{"compound": "MgZnO2", "space_group": "P-6m2", "system": "-2.25% biaxial strain in the (10-10) plane", "method": "PBE+U", "volume [Å³/atom]": 11.0}
{"compound": "lisitsynite (KBSi2O6)", "system": "ε_[001] = -1.5%, uniaxial", "method": "r²SCAN", "longest distance from K to its first shell of neighbours [Å]": 2.666, "mean transverse strain [%]": 0.272}